Calculated properties

the HfMo2 (100) (Fd-3m)/ZnAs (100) (Pbca) interface was studied in r²SCAN+rVV10 with HSE06 band edges (remark: this method failed a lab check: a barrier's change between two metals on one substrate), where its electron barrier height equals 1.05 eV and its hole barrier height equals -0.14 eV.
Within r²SCAN+rVV10 with HSE06 band edges, the ZrSiSe (001) (P4/nmm)/Bi12SiO20 (100) (I23) interface (remark: this method failed a lab check: a barrier's change between two metals on one substrate) is found to have an electron barrier height of 0.83 eV.
the AuCu3/InGaAs2 (001) interface was studied in r²SCAN with HSE06 band edges (remark: this method failed its lab check), where its electron barrier height equals 0.09 eV and its hole barrier height equals 0.43 eV.
the HfSn/AlGaSb2 (110) interface was studied in r²SCAN with HSE06 band edges (remark: this method failed its lab check), where its electron barrier height equals 0.44 eV and its hole barrier height equals 0.40 eV.
Within r²SCAN+rVV10 with HSE06 band edges, the NdGa2 (0001) (P6/mmm)/BP (111)B (F-43m) interface (remark: this method failed a lab check: a barrier's change between two metals on one substrate; 4f levels left out) is found to have an electron barrier height of 1.18 eV and a hole barrier height of 0.77 eV.
Pm-3m ErMg(110) on C2/m BiSe2(100) was studied in r²SCAN+rVV10 with HSE06 band edges (remark: this method failed a lab check: a barrier's change between two metals on one substrate; 4f levels left out), where its electron barrier height equals 0.70 eV and its hole barrier height equals 0.01 eV.
Within r²SCAN with hybrid band edges, amorphous Si0.7B0.3O1.85 on monolayer WSe2 (remark: a learned potential made the glass; this method failed its lab check) is found to have a conduction-edge offset (barrier for electrons) of 2.665 eV.
Within r²SCAN with hybrid band edges, a monolayer MoS2 channel with an amorphous Nb2O5 dielectric (remark: a learned potential made the glass; this method failed its lab check) is found to have a conduction-edge offset (barrier for electrons) of 0.282 eV.
amorphous Sr0.7Sc0.3O1.15 on 4H-SiC was studied in r²SCAN with hybrid band edges (remark: a learned potential made the glass; this method failed a lab check: barrier for electrons), where its conduction-edge offset (barrier for electrons) equals -0.008 eV.
Within r²SCAN+rVV10 with HSE06 band edges, graphite/monolayer Bi2Se3 (remark: this method failed a lab check: a barrier's change between two contacts, against spectra) is found to have an electron barrier height of -0.701 eV.
Within r²SCAN with HSE06 band edges, MgCu2 on CdZnTe2(001) (remark: this method failed its lab check) is found to have an electron barrier height of 0.42 eV and a hole barrier height of 1.06 eV.
Within r²SCAN with hybrid band edges, a 4H-SiC channel with an amorphous Al0.9Zn0.1O1.45 dielectric (remark: a learned potential made the glass; this method failed a lab check: barrier for electrons) is found to have a conduction-edge offset (barrier for electrons) of 0.499 eV.
Within r²SCAN with HSE06 band edges, the ErAu/AlGaAs2 (110) interface (remark: this method failed its lab check; 4f levels left out) is found to have an electron barrier height of 0.57 eV and a hole barrier height of 1.16 eV.
the ZrRh3 (110) (Pm-3m)/Pb2ZrTiO6 (110) (I4mm) [perovskite (100)] interface was studied in r²SCAN+rVV10 with HSE06 band edges (remark: this method failed a lab check: a barrier's change between two metals on one substrate), where its electron barrier height equals 0.81 eV.
Within r²SCAN+rVV10 with HSE06 band edges, the Ni3S2 (10-11) (R32)/FeSe2 (101) (Pnnm) interface (remark: this method failed a lab check: a barrier's change between two metals on one substrate) is found to have an electron barrier height of 0.65 eV and a hole barrier height of 0.90 eV.
Hf (0001)/monolayer Bi2Se3 was studied in r²SCAN+rVV10 with HSE06 band edges (remark: the sheet didn't stay whole; this method failed a lab check: a barrier's change between two contacts, against spectra), where its electron barrier height equals -0.805 eV.
the Tb (0001) (P63/mmc)/BiPO4 (10-10) (P3121) interface was studied in r²SCAN+rVV10 with HSE06 band edges (remark: this method failed a lab check: a barrier's change between two metals on one substrate; 4f levels left out), where its electron barrier height equals 1.25 eV and its hole barrier height equals 3.65 eV.
Within r²SCAN with HSE06 band edges, the Na/Ga2AsSb (001) interface (remark: this method failed a lab check: a barrier's change between two contacts on one III–V crystal; this method failed a lab check: a barrier's change between two nitrides or other such compounds on Si or Ge) is found to have an electron barrier height of 0.04 eV.
the VB2 (10-11) (P6/mmm)/ZnSb (001) (Pbca) interface was studied in r²SCAN+rVV10 with HSE06 band edges (remark: this method failed a lab check: a barrier's change between two metals on one substrate), where its electron barrier height equals 0.25 eV and its hole barrier height equals 0.32 eV.
Within r²SCAN with hybrid band edges, a monolayer WS2 channel with an amorphous Nb0.9Zr0.1O2.45 dielectric (remark: a learned potential made the glass; this method failed its lab check) is found to have a conduction-edge offset (barrier for electrons) of -0.074 eV and a valence-edge offset (barrier for holes) of 2.881 eV.
NiSi2 (111)/monolayer BiOCl was studied in r²SCAN+rVV10 with HSE06 band edges (remark: this method failed a lab check: a barrier's change between two contacts, against spectra), where its electron barrier height equals -0.209 eV.
Os (0001)/monolayer Bi2Te3 was studied in r²SCAN+rVV10 with HSE06 band edges (remark: the sheet didn't stay whole; this method failed a lab check: a barrier's change between two contacts, against spectra), where its electron barrier height equals -0.887 eV and its hole barrier height equals 1.325 eV.
the Pd7Se2 (10-1) (P21/c)/CsPbF3 (100) (Pm-3m) interface was studied in r²SCAN+rVV10 with HSE06 band edges (remark: this method failed a lab check: a barrier's change between two metals on one substrate), where its electron barrier height equals 1.93 eV.
Within r²SCAN+rVV10 with HSE06 band edges, the MnPt (110) (P4/mmm)/Bi2In4S9 (001) (P21/m) interface (remark: this method failed a lab check: a barrier's change between two metals on one substrate) is found to have an electron barrier height of 0.24 eV.